{"compound": "CaSrBaB₂O₆", "space_group": "Cm, no. 8", "method": "DFT-LDA", "remark": "doubtful: it includes the strain energy of another functional's geometry", "heat of formation [eV per atom]": -3.23}
{"compound": "AlAgS₂", "space_group": "P3m1, no. 156", "system": "ε_biax = +0.5% in the (101̄0) plane", "method": "PET-OMAD-S (machine-learned potential)", "minimum optical phonon frequency ω_min at the Γ point (imaginary modes negative) [cm⁻¹]": 45.25}
{"compound": "GaZn₂Sc₃", "space_group": "P3̄m1, no. 164", "method": "PET-OMat-S (machine-learned potential)", "elastic tensor component C44 [GPa]": 35.01, "Poisson's ratio (Voigt–Reuss–Hill average)": 0.274, "aggregate compressional wave velocity VP [km s⁻¹]": 5.131, "polycrystalline shear wave velocity [km s⁻¹]": 2.864, "Debye temperature derived from elastic moduli [K]": 356.6}
{"compound": "D019 Fe3Ga", "space_group": "P63/mmc", "system": "+1.6% uniaxial strain along [0001]", "method": "DFT-LDA", "net magnetization [μB/atom]": 1.33}
{"compound": "BaMg2As2", "space_group": "Fddd", "method": "r²SCAN", "mean atomic volume [Å³ per atom]": 27.4}
{"compound": "AgLiCdO2", "space_group": "C2/m", "method": "MACE-MPA-0+D3(BJ) (machine-learned potential)", "mean atomic volume [Å³ per atom]": 13.1}
{"compound": "Sr₂Ca₂Mg₂P₂BiSb", "space_group": "Cm, no. 8", "method": "PET-OMAD-S (machine-learned potential)", "minimum optical phonon frequency ω_min at the Γ point (imaginary modes negative) [cm⁻¹]": 46.07}
{"compound": "Ga₂Cu₂MgS₅", "space_group": "Cm, no. 8", "method": "GGA-PBEsol", "mean atomic volume [Å³ per atom]": 19.1}
{"compound": "TaSi₄C₅", "space_group": "P3m1, no. 156", "method": "GGA-PBEsol", "minimum optical phonon frequency ω_min at the Γ point (imaginary modes negative) [cm⁻¹]": 57.79}
{"compound": "Nb₅Zr", "space_group": "C2/m, no. 12", "method": "r²SCAN", "mean atomic volume [Å³ per atom]": 18.7}
{"compound": "Bi2O2Se", "space_group": "I4/mmm", "system": "+1.5% biaxial strain in the (110) plane", "method": "GGA-PBEsol", "theoretical Eg [eV]": 0.39}
{"compound": "ordered AgAlS₁.₅Se₀.₅", "space_group": "C2, no. 5", "method": "GGA-PBEsol", "polycrystalline shear wave velocity [km s⁻¹]": 2.149, "Debye temperature derived from elastic moduli [K]": 259.6}